Computed values

formula  case  theory  remark  harmonic vibrational frequency [cm^-1]  harmonic wavenumber with deuterium substituted for hydrogen [cm^-1]
hydroxylated α-cristobalite SiO₂(101) (single silanols, 4.9 OH/nm²)  band of the Si-O stretch of OH bonded to Si (the lower in wavenumber of 2 such; one mode per cell) at the reacting site after the step Zn-O-H* + Hf(NMe2)4 → Zn-O-Hf(NMe2)3* + HNMe2 (earlier: ZnMe2 binds at O-H and loses Me as CH4, then H2O replaces the grafted group's Me with OH, releasing CH4), cell area 1.6 nm²  r²SCAN+rVV10  such values missed their lab check in r2SCAN+rVV10; the product may have lower forms  916  920